DFT results

[r2SCAN+rVV10] ScPd3(110)/Gd2O3(110): d_min (film–substrate) = 2.01 angstrom, interface dipole barrier = 2.21 eV
[r2SCAN+rVV10] Ag(111) on YTaO4(−111) (M′-fergusonite structure) (remark: this method failed a lab check: a work of adhesion's change between two substrates): work of separation W_sep = 0.580 J/m^2, Wad (capped at 2γ_metal) = 0.584 J/m^2, Young–Dupré contact angle = 122 deg
[HSE06 + spin-orbit coupling] interface of GaSb with In0.125Ga0.875As0.4375Sb0.5625, coherently strained to (001)-oriented GaSb: conduction-band offset (In0.125Ga0.875As0.4375Sb0.5625 minus GaSb) = -0.438 eV, valence-band offset (GaSb minus In0.125Ga0.875As0.4375Sb0.5625) = 0.0964 eV, calculated Eg(GaSb) = 0.589 eV, calculated Eg(In0.125Ga0.875As0.4375Sb0.5625) = 0.247 eV
[r2SCAN+rVV10 with HSE06 band edges] I222 Ag2BaSnSe4(100) on P63/m Si3N4(10-10): valence-band offset (Ag2BaSnSe4 minus Si3N4) = 1.46 eV, conduction-band offset (Ag2BaSnSe4 minus Si3N4) = -3.46 eV
[r2SCAN with hybrid band edges] GaN channel with a Sc0.9Sr0.1O1.45 dielectric (remark: a learned potential made the glass): valence band offset (VBO, barrier for holes) = 1.02 eV
[r2SCAN+rVV10] cubic GeTe(100)/BaSnO3(100), coincidence cell 3: work of separation W_sep = 0.874 J/m^2, d_min (film–substrate) = 1.96 angstrom, interface dipole barrier = 0.391 eV
[r2SCAN+rVV10 with HSE06 band edges] single-layer ZrSe2/PtTe (remark: this method failed a lab check: a barrier's change between two contacts, against spectra): Schottky barrier to the conduction band = 0.260 eV, Schottky barrier to the valence band = 0.782 eV
[r2SCAN+rVV10] Ti2O3(01-12)/ScAl3N4(010) [wurtzite (11-20)] (remark: this method failed a lab check: work of separation): work of separation W_sep = 2.82 J/m^2
[r2SCAN+rVV10] Nb(110)/PbZrO3(100) (remark: this method failed a lab check: work of separation): work of separation W_sep = 1.18 J/m^2
[r2SCAN+rVV10] Ta(110)/RuGe(110) (remark: this method failed a lab check: work of separation): work of separation W_sep = 4.46 J/m^2
[r2SCAN+rVV10] Al(100)/RbCaF3(100): d_min (film–substrate) = 1.84 angstrom, interface dipole barrier = 2.18 eV
[r2SCAN+rVV10 with HSE06 band edges] single-layer GeSe/1T-TaS2 (remark: this method failed a lab check: a barrier's change between two contacts, against spectra): Schottky barrier to the conduction band = 1.74 eV, Schottky barrier to the valence band = 0.127 eV
[r2SCAN+rVV10] Au(111)/Ta2Ni(211), coincidence cell 3: work of separation W_sep = 4.07 J/m^2, d_min (film–substrate) = 2.51 angstrom, contact potential difference = 1.07 eV
[r2SCAN+rVV10] Al(111)/Sr2Si(010) (remark: this method failed a lab check: work of separation): work of separation W_sep = 1.44 J/m^2
[r2SCAN+rVV10 with HSE06 band edges] RuS2(100) deposited on cubic PbTiO3(100): valence-band offset (RuS2 minus PbTiO3) = -0.193 eV, conduction-band offset (RuS2 minus PbTiO3) = -1.15 eV
[r2SCAN+rVV10 with HSE06 band edges] Fm-3m NaF(100) on P-421m BaS3(001): valence-band offset (NaF minus BaS3) = -2.28 eV, conduction-band offset (NaF minus BaS3) = 4.11 eV
[r2SCAN+rVV10 with HSE06 band edges] Au(111)/rock salt-structured MgO(110) stack: Schottky barrier to the conduction band = 3.92 eV
[r2SCAN+rVV10] MoC(10-10)/MgGeO3(110): d_min (film–substrate) = 1.50 angstrom, interface dipole barrier = 1.41 eV
[r2SCAN+rVV10 with HSE06 band edges] BaMg2Sb2(0001) deposited on tetragonal BaTiO3(100): valence-band offset (BaMg2Sb2 minus BaTiO3) = 3.28 eV, conduction-band offset (BaMg2Sb2 minus BaTiO3) = 1.16 eV
[r2SCAN] Ni2CaP2 (I4/mmm), partner: Cu(111), face: (0 0 1): r²SCAN adhesion energy per unit area on copper (111) = 1.96 J/m^2, wetting ratio Wad/2γ with Cu(111) (r²SCAN) = 0.625
[r2SCAN+rVV10] CaF2(110)/Ge(110), coincidence cell 2: work of separation W_sep = 0.622 J/m^2, d_min (film–substrate) = 2.04 angstrom, interface dipole barrier = -2.52 eV
[r2SCAN+rVV10] Ti(0001)/C-ended antiperovskite-structured Ti3AlC(111) stack: work of separation W_sep = 5.15 J/m^2, Wad (capped at 2γ_metal) = 4.81 J/m^2, Young–Dupré contact angle = 0 deg, metal–substrate distance = 1.15 angstrom
[r2SCAN+rVV10] Mo(110)/CaNb2O6(010): d_min (film–substrate) = 2.08 angstrom, interface dipole barrier = 0.247 eV
[r2SCAN+rVV10 with HSE06 band edges] monolayer ZrSe2 on TiS2 (remark: this method failed a lab check: a barrier's change between two contacts, against spectra): Schottky barrier to the conduction band = 0.903 eV, Schottky barrier to the valence band = 0.139 eV
[r2SCAN+rVV10 with HSE06 band edges] Pbam PbZrO3(001) on I-42d MgGeAs2(001): valence-band offset (PbZrO3 minus MgGeAs2) = -1.91 eV, conduction-band offset (PbZrO3 minus MgGeAs2) = 0.107 eV
[r2SCAN+rVV10] vertical WTeSe/WSSe heterostructure of monolayers: interfacial binding energy (Eb) = 17.7 meV/Å^2, d_int = 3.54 angstrom, interfacial dipole step ΔV = 0.0334 eV
[r2SCAN+rVV10] hexagonal MoS2(0001)/WS2(0001): work of separation W_sep = 0.352 J/m^2, d_min (film–substrate) = 3.54 angstrom, interface dipole barrier = 0.0375 eV
[r2SCAN+rVV10 with HSE06 band edges] Mg2SiO4(010) deposited on SnO2(100), coincidence cell 2: valence-band offset (Mg2SiO4 minus SnO2) = -0.159 eV, conduction-band offset (Mg2SiO4 minus SnO2) = 3.77 eV
[r2SCAN+rVV10] Ga(100)/TmIn3(100): work of separation W_sep = 1.63 J/m^2, d_min (film–substrate) = 2.76 angstrom, contact potential difference = 0.940 eV
[r2SCAN+rVV10] P42/mnm IrO2(110) on Ibam Ba2ZnSb2(010) (remark: this method failed a lab check: work of separation): work of separation W_sep = 1.82 J/m^2
[r2SCAN+rVV10 with HSE06 band edges] In6S7(100) contacted by ZrIr3(110) (remark: this method failed a lab check: a barrier's change between two metals on one substrate): Schottky barrier to the conduction band = 0.437 eV, Schottky barrier to the valence band = 0.268 eV
[r2SCAN+rVV10 with HSE06 band edges] AuBr(001) deposited on YN(100): valence-band offset (AuBr minus YN) = -1.25 eV, conduction-band offset (AuBr minus YN) = 0.185 eV